Computed values

Task: estimate the PET-OMat-S+D3(BJ) (machine-learned potential) result for Bi1 Cu1 Se3 Sr1 (space group No. 11) (remark: without LO-TO splitting).
Answer: maximum zone-center phonon frequency (no LO-TO splitting) 182 cm⁻¹

Q: What does SevenNet-0 (machine-learned potential) give for the (100) surface of TiNi3Al4 (space group I4/mmm) (5.8 Å film)?
A: The surface energy is 1.4 J/m².

Task: estimate the DFT (PBEsol) result for Cd2 Ru1 Zn4 (space group No. 139).
Answer: speed of sound (longitudinal, polycrystalline) 4.521 km s⁻¹, transverse acoustic velocity vT in polycrystalline form 2.384 km s⁻¹ and elastic Debye temperature θD 311.5 K

Q: What does r2SCAN+rVV10 give for ordered AlP0.6Sb0.4 (space group No. 44) (remark: doubtful: it includes the strain energy of another functional's geometry)?
A: The enthalpy of formation is -0.5 eV per atom.

Q: What does rVV10 give for Bi substituting for Sb (site 2 of 3) in GeSb3Se6 (space group P1) (1 in 9) (remark: doubtful: the cells may differ in a second way, such as a distortion that only some of them made, so their differences needn't come from the stated change)?
A: The lattice constant a is 7.289 Å, the unit-cell edge length b is 7.130 Å, the unit-cell parameter c is 7.859 Å, the average bond length at the dopant site (3 nearest neighbors) is 2.897 Å and the volume change per atom is -4.105 %.

Q: What does HISS give for a neutral platinum monovacancy (site 2 of 3) in Ag1 Pt5 Zn6 (space group No. 65) (36-atom cell)?
A: The density of states within about 0.4 eV of the Fermi energy is 0.180 states/eV per atom.

Task: estimate the r2SCAN+D3(BJ)-ATM result for the (0001) surface plane of Mg3 Sc3 Y1 (space group No. 176) (5.2 Å film).
Answer: density of states within about 0.2 eV of the Fermi energy 1.876 states/eV per atom

Q: What does DFT (PBEsol) give for Ti3VRh4 (space group I4/mmm)?
A: The calculated energy gap is 0.0 eV.

Task: estimate the WC result for cobalt replacing nickel (site 3 of 3) in Ni7 W1 (space group No. 187) (1 in 21).
Answer: density of states within about 0.4 eV of the Fermi energy 1.361 states/eV per atom

Task: estimate the hybrid DFT (HSE06) result for Pd3 Si1 (space group No. 82).
Answer: density of states within about 0.4 eV of the Fermi energy 0.311 states/eV per atom

Task: estimate the MACE-MPA-0 (machine-learned potential) result for a neutral zinc monovacancy (site 2 of 4) in ordered Cd0.5Zn0.5Te (space group No. 1) (32-atom cell, from the pure elements).
Answer: formation energy 1.7 eV

Task: estimate the EV93 result for Sn substituting for Ta in β-Li3TaO4 (space group C2/c) (1 in 4).
Answer: net magnetic moment of the simulation cell (spin only) 0.998 Bohr magnetons and maximum local spin moment 0.280 Bohr magnetons

Q: What does DFT (r2SCAN) give for a neutral nickel monovacancy (site 2 of 3) in Al6 Co2 Ni3 Ru1 (space group No. 107) (24-atom cell, from the pure elements)?
A: The formation energy is 1.7 eV.

Task: estimate the DFT (PBEsol) result for Ag2 Ba1 Bi2 (space group No. 11).
Answer: cell volume per atom 28 Å^3/atom

Task: estimate the GW (G₀W₀@r2SCAN) result for Ge2 Hf1 O7 Sn1 (space group No. 5).
Answer: calculated largest energy gap near the Fermi level 4.533 eV and calculated E_gap (HOMO-LUMO) 4.533 eV

Q: What does DFT (PBEsol) give for P substituting for O (next to 4 Ta) in Mg3Ta6O11 (space group P-3m1) (1 in 22)?
A: The calculated E_gap (HOMO-LUMO) is 0.000 eV.